Simulation summary

[HSE06 hybrid DFT] TaRh2Al [P4/mmm], (110) surface, 6.1 Å film: WF = 4.7 eV
[HSE03] InNbO4 (indium niobate) [P2/c], (010) surface, slab thickness = 11.6 Å: electron affinity χ = 3.3 eV
[r²SCAN+rVV10] cinnabar-type mercury telluride, Mo substitutional on Hg (Mo(Hg)), 1 out of 12 (remark: doubtful: the moment doesn't fit the electron count, so bands are partly filled on this k-mesh): net spin magnetisation per cell = 2.222 μB, max. atomic spin moment ms = 2.208 μB
[r2SCAN meta-GGA] AlYMg [P-62m], (10-10) surface, slab thickness = 19.0 Å: WF = 3.3 eV
[r2SCAN meta-GGA] TaLaBa2O6 [R-3], Pt substitutional on Ta (Pt(Ta)), 1 out of 4: substitution energy = 9.7 eV
[PBEsol+DMFT] MnMoF5 [C2/c]: largest lasting magnetic moment of any d shell in the paramagnetic regime = 4.911 μB, maximum short-time (τ = 0) d-shell moment = 4.920 μB
[r2SCAN meta-GGA] Rh3HfGe2 [P63/mmc], (10-10) surface, slab thickness = 11.0 Å: surface energy per unit area = 1.9 J/m2
[DFT-LDA] Cu4Y3LaS4Te4 [P1] (remark: doubtful: it includes the strain energy of another functional's geometry): enthalpy of formation = -1.3 eV/atom
[GGA-PBEsol] In2PAs [P4/mmm], Ge substitutional on As (Ge(As)), 1 out of 8: DOS within ~0.4 eV of EF = 0.517 states/eV per atom
[r2SCAN meta-GGA] Co2HfP2 [P-3m1], neutral Hf vacancy (V(Hf)), 30-atom host supercell: DOS within ~0.4 eV of EF = 0.652 states/eV per atom
[r2SCAN meta-GGA] Ru2HfGe [Fm-3m], (110) surface, slab thickness = 4.4 Å: DOS within ~0.2 eV of EF = 0.639 states/eV per atom
[GGA-PBEsol] ZrHf3C2 [R-3m], Sc substitutional on Hf (Sc(Hf)), 1 out of 12: DOS within ~0.4 eV of EF = 0.509 states/eV per atom
[mBJ] Al2GaIn3As6 [Cm]: calculated largest spacing between adjacent energy levels near the Fermi level = 1.232 eV, calculated energy gap between occupied and unoccupied states = 1.232 eV
[HSE06 hybrid DFT] Ni5CoRh4 [C2/m], (100) surface, slab thickness = 12.8 Å (remark: doubtful: the run may have ended in a false, metastable or unconverged electronic or spin state): magnetization M = 1.2 μ_B/atom
[r2SCAN meta-GGA] Ru2LaGeSi [I4mm], neutral Ge-on-Si antisite defect (Ge(Si)), 25-atom host supercell, chemical potentials taken from the elemental phases: formation energy = 0.5 eV
[OFR2] Al5Ir3Co2 [C2/m] (remark: doubtful: it includes the strain energy of another functional's geometry): enthalpy of formation = -0.8 eV/atom
[HISS+SOC] Sc3RhCu2, (10-10) film, about 8 Å thick ({211} on the underlying cubic axes), with Ag for the outermost Cu: WF = 3.5 eV
[r2SCAN meta-GGA] LiNbO3-type zinc metagermanate [R3c], Au substitutional on Zn (Au(Zn)), 1 out of 8: net spin magnetisation per cell = 1 μB, max. atomic spin moment ms = 0.511 μB
[SCAN+rVV10] Zn4Mg2GeO8 [I4/mmm]: enthalpy of formation = -2.1 eV/atom
[r2SCAN meta-GGA] Ir3MoZr4 [I4/mmm], Fe substitutional on Ir (Fe(Ir)) (site 2 of 2), 1 out of 12: substitution energy = 1.6 eV
[r2SCAN meta-GGA] Al2Cu4TiSc [P4/mmm], neutral Sc-on-Cu antisite defect (Sc(Cu)), 32-atom host supercell: mean radial displacement of the defect's first coordination shell (positive outward) = 0.031 Å, greatest distance moved by any host atom = 0.126 Å
[r2SCAN meta-GGA] Mn3CrTa2 [R-3m], vanadium substitutional on Ta, 1 out of 8 (remark: doubtful): DOS within ~0.4 eV of EF = 0.752 states/eV per atom, spin polarization P close to the Fermi level = 25.88 %, net spin magnetisation per cell = 18.39 μB, max. atomic spin moment ms = 2.353 μB
[rigid-ion Morse (force field)] Sr2SiO4 [Fddd]: atomic volume = 16 Å³ per atom
[GGA-PBEsol] TiMn2O6 [P-31m], (10-10) surface, 12.4 Å film (remark: not the ground state): magnetization M = 0.7 μ_B/atom